Calculated properties

* MoSe2 (molybdenum diselenide) in #187, (0001) surface plane: r²SCAN+rVV10 surface energy 0.1 J/m2
* Sr2Pb in P63/mmc, (11-22) surface: r2SCAN surface energy 0.6 J/m2
* WC-type zirconium monosulfide(10-11) surface: r2SCAN surface energy 1.6 J/m2
* c-zirconium(IV) nitride(211) surface: r2SCAN (remark: may be polar) surface energy 2.1 J/m2
* Al2Cs4O6(40-1) surface in #12: r2SCAN surface energy 0.5 J/m2
* F6PbRa(10-10) surface in #148: r2SCAN surface energy 0.3 J/m2
* AlGa2Pd2(11-20) surface in #164: r2SCAN surface energy 1.2 J/m2
* MoW3(111) surface in #223: r2SCAN surface energy 3.7 J/m2